Formula	Space group	Functional	Result
SnGeO	Cmcm	r²SCAN+rVV10	ΔE_f -0.72 eV/atom
NaCuNi₃O₈ (sodium copper nickel oxide)	P2₁/m	r²SCAN+U	atomic volume 12.5 Å^3/atom